## In2CO (R-3m)
r2SCAN results
volume per atom: 14.8 Å3/atom

## CoIrSr$_{2}$Si$_{2}$ (P$\bar{4}$m2, No. 115)
PBEsol results
electronic density of states near the Fermi level (within about 0.2 eV): 0.548 states/eV per atom
arithmetic mean of the Voigt and Reuss shear moduli: 33.24 GPa
modulus of elasticity (Hill average): 78.27 GPa
elastic stiffness c11: 140.3 GPa
elastic stiffness c12: 39.80 GPa
elastic stiffness c13: 20.07 GPa

## GaBiSb$_{2}$S$_{6}$ (R3m, No. 160)
rVV10 results
volume per atom: 24.1 Å3/atom

## K$_{5}$NCl$_{2}$ (R$\bar{3}$m, No. 166)
vdW-DF3-opt2 results
volume per atom: 29.4 Å3/atom